According to TASK, interstitial H in the GeO2/Ge(110) interface region (distance to interface 2 = 1.8 Å, in a-GeO2, CN(O) = 1 at q = +1, CN(O) = 1 at q = -1) (remark: one site in one model; the H stays a proton, with its electrons on the stack's own atoms; its depth differs with its charge; the same calculation in HSE06 missed its lab check) has an Et − Ev (+1/-1), Ge of 0.49 eV.
At the HISS level, interstitial H in the HfO2/Ge(001) interface region (0.4 Å into the Ge from interface 2, the lower (001) face of Ge against HfO2, bonded to 1 O at charge +1, bonded to 1 O at charge -1) (remark: one site in one model; one charge is only metastable; includes a wider rearrangement of the stack; the H stays a proton, with its electrons on the stack's own atoms; its depth differs with its charge; the same calculation in HSE06 missed its lab check) shows an Et − Ev (+1/-1), Ge of 1.27 eV.